Calculated properties

Crystal	System	Method	Remark	Result
TiN(111) + 1 ML O (next-layer N sites) + 1/3 ML H (on O)	reaction O-H* + CoCp(CO)2 → O-Co(CO)2* + CpH (CoCp(CO)2 = dicarbonyl(cyclopentadienyl)cobalt), 0.93 nm² cell	RPBE//r2SCAN+rVV10	not checked against measurements	ΔE$_{r}$ for non-interacting reactants going to non-interacting products 1.20 eV
amorphous HfO$_{2}$ with 6.7 OH/nm²	reaction [C6H6N]* + InMe3 → Me* + [C6H6N]InMe2 (InMe3 = trimethylindium) at a full inhibitor layer of aniline (bound by aniline + OH* → C6H6N* + H2O; 4.2 per nm²), less one molecule per cell,, 1.19 nm² cell	rev-vdW-DF2//r2SCAN+rVV10	not checked against measurements; from a constrained structure, not a true saddle; one patch of a glass that a learned potential made; the products lie above the transition state	TS energy relative to separated reactants 0.44 eV
clean W(110)	reaction MoOF4 → MoF4* + O* at a full inhibitor layer of aniline (bound by aniline → C6H6N* + ½ H2; 2.7 per nm²), less one molecule per cell,, 1.48 nm² cell	r2SCAN+rVV10	not checked against measurements; from a constrained structure, not a true saddle	TS energy relative to separated reactants -4.62 eV; increase in TS energy caused by the inhibitor, relative to the uninhibited surface, each at its best site -0.35 eV
amorphous SiO2 with 4.1 OH per nm²	trihydrido(trimethylamine)aluminium adsorbed on a full inhibitor layer of (dimethylamino)trimethylsilane (bound by SiMe3(NMe2) + H* → SiC3H9* + C2H7N; 2.8 per nm²), less one molecule per cell,, 1.45 nm² cell	transition-state theory on HSE06-D3(BJ)//r2SCAN+rVV10	not checked against measurements; one patch of a glass that a learned potential made; the slab has a lower form; with estimated vibrations	k$_{B}$ T² d ln k$_{des}$/dT for molecular desorption at 250 °C 0.57 eV; base-10 logarithm of the rate constant for desorption of the intact molecule in s⁻¹ at 150 °C 9.6; base-10 logarithm of the rate constant for desorption of the intact molecule in s⁻¹ at 250 °C 10.9; base-10 logarithm of the rate constant for desorption of the intact molecule in s⁻¹ at 350 °C 11.8
Ru(0001), with a full layer of H in fcc hollows	tricarbonyl(trimethylenemethane)ruthenium adsorbed, 1.01 nm² cell, gas at 10 Pa	transition-state theory on r2SCAN+rVV10	not checked against measurements; another reaction may be faster	log₁₀ of the equilibrium fractional surface coverage of the undissociated molecule at 250 °C, reactions excluded -8.5